Simulation summary

Q: What does r²SCAN + SOC give for Na2PO3F (P212121)?
A: The valence-band spin splitting is 0.00 meV and the conduction band spin-splitting energy is 0.00 meV.

Q: What does r²SCAN + SOC give for Na2ZnRhF7 (Imma)?
A: The valence-band spin splitting is 0.00 meV, the VB spin-splitting coefficient α is 0.00 eV Å, the conduction band spin-splitting energy is 0.00 meV and the conduction band spin splitting parameter αc is 0.00 eV Å.

Q: What does r²SCAN + SOC give for BaAgB3S6 (Cc)?
A: The valence-band spin splitting is 39 meV and the conduction band spin-splitting energy is 4 meV.

Q: What does r²SCAN + SOC give for C15H10Br2N2O2 (P-1)?
A: The valence-band spin splitting is 0.00 meV, the VB spin-splitting coefficient α is 0.00 eV Å, the conduction band spin-splitting energy is 0.00 meV and the conduction band spin splitting parameter αc is 0.00 eV Å.

Task: estimate the r²SCAN + SOC result for Cu2HgSiSeS3 (Cm).
Answer: valence-band spin splitting 4 meV, VB spin-splitting coefficient α 0.16 eV Å, conduction band spin-splitting energy 2 meV and conduction band spin splitting parameter αc 0.23 eV Å

Task: estimate the r²SCAN + SOC result for TaOF3 (Cmcm).
Answer: valence-band spin splitting 0.00 meV, VB spin-splitting coefficient α 0.00 eV Å, conduction band spin-splitting energy 0.00 meV and conduction band spin splitting parameter αc 0.00 eV Å

Task: estimate the r²SCAN + SOC result for LiSr2TcN4 (P21/m).
Answer: valence-band spin splitting 0.00 meV, VB spin-splitting coefficient α 0.00 eV Å, conduction band spin-splitting energy 0.00 meV and conduction band spin splitting parameter αc 0.00 eV Å

Q: What does r²SCAN + SOC give for CaCd2F6 (P42/mnm)?
A: The valence-band spin splitting is 0.00 meV, the VB spin-splitting coefficient α is 0.00 eV Å, the conduction band spin-splitting energy is 0.00 meV and the conduction band spin splitting parameter αc is 0.00 eV Å.

Task: estimate the r²SCAN + SOC result for C12H18N4O6 (P21/c).
Answer: valence-band spin splitting 0.00 meV, VB spin-splitting coefficient α 0.00 eV Å, conduction band spin-splitting energy 0.00 meV and conduction band spin splitting parameter αc 0.00 eV Å

Q: What does r²SCAN + SOC give for C28H22Cd3O20P4 (P-1)?
A: The valence-band spin splitting is 0.00 meV, the VB spin-splitting coefficient α is 0.00 eV Å, the conduction band spin-splitting energy is 0.00 meV and the conduction band spin splitting parameter αc is 0.00 eV Å.

Task: estimate the r²SCAN + SOC result for Bi2WO4(TeO3)2 (C2/c).
Answer: valence-band spin splitting 0.00 meV, VB spin-splitting coefficient α 0.00 eV Å, conduction band spin-splitting energy 0.00 meV and conduction band spin splitting parameter αc 0.00 eV Å

Task: estimate the r²SCAN + SOC result for C16H12BrNO3 (P-1).
Answer: valence-band spin splitting 0.00 meV, VB spin-splitting coefficient α 0.00 eV Å, conduction band spin-splitting energy 0.00 meV and conduction band spin splitting parameter αc 0.00 eV Å

Task: estimate the r²SCAN + SOC result for KBa2P5 (Cmc21).
Answer: valence-band spin splitting 0.00 meV and conduction band spin-splitting energy 4 meV

Task: estimate the r²SCAN + SOC result for B2 KI.
Answer: valence-band spin splitting 0.00 meV, VB spin-splitting coefficient α 0.00 eV Å, conduction band spin-splitting energy 0.00 meV and conduction band spin splitting parameter αc 0.00 eV Å

Q: What does r²SCAN + SOC give for Mg4Se3S (R3m)?
A: The valence-band spin splitting is 0.00 meV and the conduction band spin-splitting energy is 0.00 meV.

Q: What does r²SCAN + SOC give for Cs2HPO4·2H2O (P21/c)?
A: The valence-band spin splitting is 0.00 meV, the VB spin-splitting coefficient α is 0.00 eV Å, the conduction band spin-splitting energy is 0.00 meV and the conduction band spin splitting parameter αc is 0.00 eV Å.